First-principles data

dissociation of adsorbed HI into adsorbed H and I on Si-terminated CoSi$_{2}$(111) precovered with 7.2 I per nm² (surface cell area 1.12 nm²) was studied in rev-vdW-DF2, where its TS I···H distance (bond cleavage) equals 1.93 Å, its imaginary frequency of the transition state (magnitude, rigid slab) equals 576 cm^-1, its Bader charge on the adsorbate in the transition state (net) equals -0.32 e and its change in forward activation energy on including zero-point energy equals -0.09 eV.